DFT results

Formula & Functional & Remark & E$_{th}$ (thermochemical, 0 K) [eV] \\
\hline
gas-phase dissociative ionization e⁻ + PH(iPr) → P(iPr)⁺ (rearranged) + H + 2 e⁻ & PBE0-D3(BJ)//ωB97X-D3(BJ) & not checked against measurements & 11.01 \\